isolated Pb atom on suspended pristine single-layer h-BN, at the transition state for passing through by r²SCAN+rVV10 -> d⊥ from the sheet mid-plane 0.38 angstrom, Bader charge of Pb 0.75 e, μ_Pb (Hirshfeld) 0.00 μB, net magnetic moment (spin) 0 μB, closest Pb–N distance 2.14 angstrom, closest Pb–B distance 2.17 angstrom
one Ir atom on free-standing graphene with a six-atom hole (one ring) whose 6 rim atoms each carry one H, at the transition state for passing through by r²SCAN+rVV10 -> d⊥ from the sheet mid-plane 1.01 angstrom, Bader charge of Ir 0.16 e, μ_Ir (Hirshfeld) 0.68 μB, net magnetic moment (spin) 1 μB, closest Ir–C distance 2.04 angstrom, energy penalty for distorting the sheet 2.83 eV
one Co atom on free-standing pristine monolayer 1H-MoSe2, at the transition state for passing through by r²SCAN+rVV10 -> d⊥ from the sheet mid-plane 2.66 angstrom, Bader charge of Co 0.45 e, μ_Co (Hirshfeld) 1.49 μB, net magnetic moment (spin) 1 μB, closest Co–Se distance 2.16 angstrom, closest Co–Mo distance 2.85 angstrom
Na single atom on pristine InSe monolayer, free-standing, where it lands by r²SCAN+rVV10 (remark: this method missed its lab check) -> d⊥ from the sheet mid-plane 4.45 angstrom
one Re atom on free-standing graphene with a divacancy whose 4 rim atoms are replaced by O, at its deepest site by r²SCAN+rVV10 (remark: a lower state that displaces an atom of the sheet isn't counted) -> d⊥ from the sheet mid-plane 0.01 angstrom, Bader charge of Re 1.57 e, μ_Re (Hirshfeld) 2.16 μB, net magnetic moment (spin) 3 μB, closest Re–O distance 1.97 angstrom, closest Re–C distance 2.01 angstrom
one Ni atom on free-standing pristine monolayer 1H-WSe2, at 2% biaxial tension, at the transition state for passing through by r²SCAN+rVV10 -> d⊥ from the sheet mid-plane 0.00 angstrom, Bader charge of Ni -0.02 e, μ_Ni (Hirshfeld) 0.00 μB, net magnetic moment (spin) 0 μB, closest Ni–W distance 2.28 angstrom, closest Ni–Se distance 2.54 angstrom
one Cu atom on free-standing monolayer 1H-MoS2 with three empty S columns about one ring, where it lands by r²SCAN+rVV10 (remark: this method missed its lab check) -> d⊥ from the sheet mid-plane 1.81 angstrom
one Ni atom on free-standing monolayer 1H-MoS2 with two S vacancies, one in each face and as close as they can be, at 6% biaxial tension, at the transition state for passing through by r²SCAN+rVV10 (remark: the saddle is unconfirmed; a lower path may be missing) -> d⊥ from the sheet mid-plane 0.23 angstrom, Bader charge of Ni -0.51 e, μ_Ni (Hirshfeld) 0.01 μB, net magnetic moment (spin) 2 μB, closest Ni–Mo distance 2.27 angstrom, energy penalty for distorting the sheet 0.43 eV